Simulation summary

Compound & Space group & Case & Theory & Remark & Result \\
\hline
Nb & Im-3m & Be on Nb's site at the top of the slip by 1/2[1-11] on (110) & PBEsol on r2SCAN geometries & not checked against measurements & segregation energy at the site closest to the fault plane (negative = bound) -0.135 eV \\
monoclinic hafnium oxide & - & Ru-on-Hf substitution, charge +2, spin 1, about C1 symmetry, nucleus: O with 1 Ru at 1.91 Å and 2 Hf at 2.19 Å, 1.91 Å from the atom with the most spin & DFT-HSE06 & - & isotropic hyperfine parameter a for ¹⁷O -8.71 MHz; uniaxial hyperfine constant b of the oxygen-17 nucleus (A∥ = a + 2b) -14.2 MHz; ¹⁷O quadrupole coupling constant -6.48 MHz; η 0.40; ∫(ρ↑ − ρ↓) dV over the atom's Voronoi cell 0.214 electrons; integrated s spin density inside the atomic PAW sphere 0.003 electrons \\
Si(100)-(2×1), with one OH and one H on each dimer, and every OH on the same side of the row & - & inhibitor layer of butanethiol (bound by BuSH + OH* → C4H9S* + H2O), 1.18 nm² cell & rev-vdW-DF2//r2SCAN+rVV10 & r2SCAN+rVV10 missed its lab check on layers' densities and losses; this layer may not form & saturation coverage, until sites run out or further molecules gain over 0.5 eV less than the first 3.4 molecules per nm² \\
the reaction Ir(CH2CHCHCH2)(Cp)* + O* → Ir(cyclo[CCHCHCHCH])(CH2CHCHCH2)* + OH* on Ir(111) & - & - & harmonic transition-state theory on optB88-vdW//rev-vdW-DF2 & the same calculation in rev-vdW-DF2 missed its lab check on barriers; a lower path, on which other bonds change too, may exist & base-10 logarithm of the per-site forward rate constant in s⁻¹ at 200 °C and unit coverages 6.1; base-10 logarithm of the per-site forward rate constant in s⁻¹ at 300 °C and unit coverages 7.4; base-10 logarithm of the per-site forward rate constant in s⁻¹ at 400 °C and unit coverages 8.4; log10 of the backward rate constant in site⁻¹ s⁻¹ at 300 °C and unit coverages -15.0 \\
a-InGaZnO$_4$ at a low density of 5.53 g/cm³ & - & O atom (neighbours Ga at 1.84 Å (which has 4 O), Ga at 1.85 Å (4 O), Zn at 2.05 Å (5 O); 3.44 Å from the defect) at an O vacancy (charge 0; the missing O was bonded to 2 In and 1 Ga; nearest metals In at 1.5 Å, In at 2.0 Å, Ga at 2.9 Å, Ga at 3.2 Å and In at 3.2 Å) & DFT-r2SCAN & such values missed their lab check; a learned potential made the glass & nuclear quadrupole coupling constant C_Q of ¹⁷O -4.91 MHz; quadrupole asymmetry parameter η 0.84 \\
amorphous In-Ga-Zn oxide (In:Ga:Zn = 1:3:6) & - & O atom (neighbours Zn at 1.90 Å (which has 3 O), Zn at 1.96 Å (4 O), Zn at 1.97 Å (4 O), Zn at 2.00 Å (4 O); 2.68 Å from the defect) at an O vacancy (charge +2; the missing O was bonded to 1 In and 2 Zn; nearest metals In at 2.1 Å, Zn at 2.3 Å, Zn at 3.0 Å, Ga at 3.3 Å and Zn at 3.4 Å) & LAK with a full core hole on r2SCAN geometries & such values missed their lab check; a learned potential made the glass & O K-edge XAS onset shift vs. the same atom in the defect-free structure -0.15 eV; shift in the center of gravity of the O K-edge absorption relative to the same atom without the defect -0.20 eV \\
cubic diamond (carbon) & - & complex formed by a monovacancy and H at an interstitial site, charge 0, spin 3/2, about C3v symmetry, nucleus: C with 4 C at 1.49 to 1.55 Å, 1.49 Å from the atom with the most spin, mean of 6 alike & DFT-HSE06 & a state with opposed spins is lower; not HSE06's ground state & A(¹³C) principal value (smallest in magnitude) -5.56 MHz; intermediate-magnitude principal value of the ¹³C hyperfine tensor -7.70 MHz; principal ¹³C hyperfine coupling constant of largest magnitude -8.20 MHz; core-polarization correction to the ¹³C Fermi-contact hyperfine coupling 0.62 MHz \\
8-formula-unit brookite TiO$_2$ cell containing 2 B in place of Ti and 1 vacant O site & - & lowest-energy config. found, stress σ = 0, s.g. P1 & HSE06 on r2SCAN+rVV10 geometries & not checked against measurements; the brookite cell is partly reconstructed; the brookite cell's phonons weren't tested & calculated electronic band gap 4.22 eV \\
amorphous In-Ga-O with In:Ga = 2:1 & - & In atom (bonded to 6 O; 3.32 Å from the defect) at an O vacancy holding one H (charge +1; as H on metal; the missing O was bonded to 1 In and 2 Ga; nearest metals Ga at 2.1 Å, Ga at 2.5 Å, In at 3.1 Å, Ga at 3.2 Å and Ga at 3.6 Å) & DFT-r2SCAN & such values missed their lab check, which had only other elements; a learned potential made the glass & ¹¹⁵In NMR quadrupolar coupling parameter C_Q -227 MHz; quadrupole asymmetry parameter η 0.38 \\
epitaxial Co strained to the in-plane lattice of Ir(110) & - & - & r2SCAN+rVV10 & this method missed its lab check on wetting; two layers have merged into one denser, buckled layer; the reference is hcp Co, though this method puts fcc lower & layer-resolved formation energy per atom, ML 3, relative to unstrained bulk metal -0.14 eV \\
the aqueous cleavage of the Si-N bond of Si(NH2)F2-NH2 (a cluster model of silicon nitride) by HF2⁻ & - & 3 further explicit waters, etchant at 1 mol/L, associative path & ωB97M-V/C-PCM//B3LYP-D4 & this method missed its lab check & relative free energy ΔG of the adduct INT3 at 25 °C with the separated reactants as reference -45.8 kJ mol⁻¹; relative Gibbs energy of TS4 (Si-N bond breaking, 25 °C, separated reactants set to zero) -22.4 kJ mol⁻¹; Gibbs free energy of the product complex relative to the separated reactants at 25 °C -97.6 kJ mol⁻¹ \\
clean (0001) surface of ruthenium & - & reaction SiH(NMe2)3 → Si(NMe2)3* + H* (SiH(NMe2)3 = tris(dimethylamino)silane) at a full inhibitor layer of aniline (bound by aniline → C6H6N* + ½ H2; 1.9 per nm²), in-plane cell area 1.57 nm² & rev-vdW-DF2//r2SCAN+rVV10 & not checked against measurements; from a constrained structure, not a true saddle & apparent activation energy relative to the separated reactants -0.42 eV; activation barrier relative to the adsorbed state 0.38 eV \\
reaction Mo(CH2CHCH2)4(g) + (CH3)3CNH2(g) → Mo(s) + 14/3 CH3CHCH2(g) + CH3CN(g) & - & - & CCSD(T) with measured sublimation enthalpies & - & reaction enthalpy ΔH at T = 298 K -0.33 eV \\
substitutional Al on the Si site 2.8 Å below the Si/Ti-terminated C54-TiSi$_2$(131) surface & - & lattice constants ordered a < b < c & rev-vdW-DF2 & this method missed its lab check on pure metals & formation energy of substitutional Al on the Si site (referenced to the elemental solids) 0.41 eV; segregation energy ΔE$_{seg}$ referenced to a like site 4.6 Å beneath the surface (negative values favour this site) 0.00 eV \\
orthorhombic hafnium monosilicide (HfSi) & Pnma & (111) surface plane, outer planes as cut: Hf/Si/Si/Hf at depths of 0.0/0.7/1.0/1.7 Å, axes: 6.9 × 3.8 × 5.2 Å & r2SCAN+rVV10//rev-vdW-DF2 & not checked against measurements & specific surface energy 2.56 J m⁻² \\
aqueous cleavage of the Ge-N bond of Ge(OH)3-NHGeH3 (a cluster model of germanium oxynitride) by HF2⁻ & - & plus 3 explicit H2O, etchant conc. 1 M, proceeding associatively & ωB97M-V/SMD//B3LYP-D4 & this method missed its lab check & G(reactant complex) − G(separated reactants) at 25 °C 16.2 kJ mol⁻¹; ΔG$_{TS1}$ relative to the sum of the isolated reactants (Ge–F bond making, T = 25 °C) 22.8 kJ mol⁻¹; relative free energy ΔG of the adduct IM1 at 25 °C (separated reactants taken as zero) -23.5 kJ mol⁻¹; ΔG(separated reactants → transition state 2) for forming the Ge–F bond at 25 °C -1.2 kJ mol⁻¹; Gibbs free energy change from the separated reactants to the second intermediate, an adduct, at 25 °C -26.2 kJ mol⁻¹; Gibbs free energy of TS3 (Ge-N bond cleavage) relative to the separated reactants at 25 °C 5.6 kJ mol⁻¹ \\